First-principles data

When ZrI2 (P21/m, #11) is calculated with r²SCAN+rVV10, the exfoliation energy is 15.5 meV/Å², the exfoliation energy is 66 meV/atom and the single-layer ionization energy (IE) is 4.33 eV.
When a (110) slab of Ag2InAlSe4 (I-4, #82) (top layer Se, then AgIn and, on the other side, top layer AgAlSe2, then Se) is calculated with r²SCAN+rVV10, the mean surface energy γ is 0.50 J m⁻² and the average isotropic surface stress (positive = tensile) is 0.7 N/m.
When a random alloy of La3Ta0.2Sb0.8O7 (Cmcm) is calculated with r²SCAN, the average nearest-neighbor distance d(Ta–O) is 2.00 Å and the average nearest-neighbor distance d(Sb–O) is 2.00 Å.
We ran r²SCAN on a (100) slab of MoSb2O6 (P-1, #2) (top layer Sb, then O and O) and found that its Δz of surface Sb (positive away from the slab center) is -0.46 Å.
When CaAl4O7 (C2/c, #15) is calculated with r²SCAN, the E above hull is 52 meV/atom, the cohesive energy per atom is 6.30 eV atom⁻¹ and the crystallographic density Dx is 2.91 g/cm3. Measurements on it find a density of 2.9 g/cm³ (monoclinic, theoretical density).
When Li at the Ca position in Ca2Al2Hf2O9 (Pbcn, #60) (in the growth that favours it most) is calculated with r²SCAN with HSE06 band edges (remark: further charges may be stable), the charge-state +1 formation energy (EF at the VB maximum) is 2.91 eV, the charge-state 0 formation energy (EF at the VB maximum) is 2.15 eV and the charge-state -1 formation energy (EF at the VB maximum) is 3.69 eV.
We ran r²SCAN with HSE06 band edges on Li at the Be position in BeZnSi2P4 (I-4, #82) and found that its (0/−) acceptor level above the valence band is 0.07 eV and its (0/−) acceptor level below the conduction band is 1.90 eV.
When a (0001) slab of Hf2InN (P63/mmc, #194) (top layer In, then Hf) is calculated with r²SCAN, the work function Φ is 4.06 eV.